Relaxed structures from a DFT study of one impact of a neutral 25 eV O atom on bare monoclinic HfO2(-111); incident along the normal, on a line that passes 0.80 Å from O 1.2 Å below the top and 1.59 Å from Hf 1.2 Å below the top

They can include metastable forms, forms that only their symmetry keeps from distorting, and reference structures, such as a clean host or a free molecule. Many lattices were held, and may come from another functional. Learned potentials proposed many of the starting structures, and made any amorphous part.

A slab after an impact (48 Hf and 97 O atoms, net moment 2 μB), relaxed in r2SCAN with the first 27 atoms held:
145
Lattice="11.8704 0 0 -4.9449 11.0328 0 0 0 26" pbc="T T F"
O 7.925 3.174 2
O 2.319 6.852 2
O -3.286 10.529 2
O 10.59 0.416 2.448
O 4.985 4.093 2.448
O -0.62 7.771 2.448
O 4.385 0.5 2.553
O -1.22 4.177 2.553
O 5.045 7.855 2.553
O 8.164 0.628 2.949
Hf 9.442 2.306 2.904
O 2.559 4.306 2.949
Hf 3.837 5.984 2.904
O -3.046 7.983 2.949
Hf -1.768 9.662 2.904
O 1.771 1.988 3.136
O 8.036 5.665 3.136
O 2.431 9.343 3.136
Hf 3.791 2.556 3.16
Hf -1.815 6.234 3.16
Hf 4.451 9.911 3.16
Hf 6.25 0.095 3.445
Hf 0.579 0.316 3.425
Hf 0.645 3.773 3.445
Hf 6.844 3.994 3.425
Hf 6.911 7.45 3.445
Hf 1.239 7.671 3.425
O 5.833 2.096 3.946
O 0.226 5.775 3.947
O 6.491 9.452 3.95
O -0.574 2.205 4.155
O 5.691 5.882 4.156
O 0.084 9.559 4.155
O 8.522 3.072 4.496
O 2.92 6.742 4.5
O -2.689 10.417 4.498
O 3.729 2.901 5.127
O -1.879 6.578 5.126
O 4.385 10.244 5.13
O 6.641 0.157 5.506
O 1.033 3.836 5.505
O 7.301 7.512 5.507
O 0.236 0.27 5.745
O 6.502 3.943 5.743
O 0.897 7.627 5.738
Hf 5.486 2.019 6.053
Hf -0.122 5.7 6.061
Hf 6.139 9.377 6.064
O 4.216 0.412 6.225
O -1.388 4.089 6.24
O 4.878 7.765 6.247
Hf -0.28 2.251 6.294
Hf 5.993 5.921 6.288
Hf 0.383 9.6 6.283
O 9.652 1.663 6.547
Hf 8.534 3.486 6.493
Hf 2.926 7.164 6.496
Hf -2.68 10.849 6.489
O 4.056 5.345 6.589
O -1.555 9.028 6.589
Hf 8.392 0.088 6.769
Hf 2.778 3.779 6.765
Hf -2.82 7.445 6.765
O 1.782 1.826 7.072
O 8.061 5.489 7.077
O 2.451 9.171 7.077
O 7.235 1.916 7.289
O 1.627 5.601 7.277
O -3.977 9.277 7.287
O 4.464 2.838 7.619
O -1.139 6.525 7.621
O 5.129 10.201 7.638
O -0.26 2.659 8.343
O 6.038 6.341 8.322
O 0.432 10.023 8.325
O 8.879 3.565 8.699
O 3.263 7.252 8.694
O -2.343 10.947 8.683
O 8.064 0.019 8.91
O 2.448 3.7 8.901
O -3.169 7.364 8.902
Hf 1.438 1.744 9.184
Hf 7.734 5.403 9.205
Hf 2.108 9.082 9.195
O 6.452 3.827 9.348
O 0.176 0.159 9.354
O 0.835 7.512 9.352
Hf 7.579 2.014 9.488
Hf 1.942 5.705 9.517
Hf -3.638 9.376 9.473
Hf 4.519 3.247 9.632
O 0.012 5.09 9.73
Hf -1.117 6.928 9.664
Hf 5.171 10.624 9.685
O 5.629 1.417 9.75
O 6.286 8.774 9.756
Hf -1.258 3.503 9.946
Hf 5.027 7.169 9.871
Hf -0.591 10.838 9.881
O 4.007 5.227 10.219
O -1.611 8.925 10.2
O 9.607 1.563 10.275
O 3.204 1.685 10.432
O 3.857 9.024 10.449
O 9.47 5.344 10.459
O 0.515 2.601 10.83
O 6.734 6.241 10.811
O 1.178 9.95 10.832
O 7.591 2.466 11.482
O 1.983 6.103 11.507
O -3.617 9.853 11.457
O -0.737 6.993 11.727
O 4.82 3.322 11.772
O 5.474 10.646 11.804
O 4.662 7.077 11.994
O -0.923 10.787 11.981
O 10.286 3.418 12.084
Hf 3.718 5.139 12.392
Hf 9.289 1.516 12.549
Hf 3.62 1.739 12.492
Hf -1.955 8.889 12.507
Hf 4.24 9.065 12.508
Hf -1.962 5.471 12.64
O -3.171 7.239 12.608
Hf 0.492 2.88 12.79
Hf 6.722 6.635 12.761
Hf 1.119 10.334 12.784
O 3.13 10.858 12.812
O 2.532 3.54 12.922
O 1.723 1.175 13.008
Hf 6.693 3.223 13.079
O 7.964 4.916 13.055
Hf 0.86 6.914 13.115
O 2.362 8.482 13.135
Hf -4.56 10.538 13.072
O 0.138 4.88 13.214
O 5.471 1.341 13.396
O 6.108 8.675 13.402
O 11.141 1.367 13.55
O 5.508 5.087 13.47
O -0.088 8.84 13.453
O 8.186 2.324 13.981
O 2.589 6.037 14.033
O -3.041 9.652 13.96
O -0.951 6.38 14.251
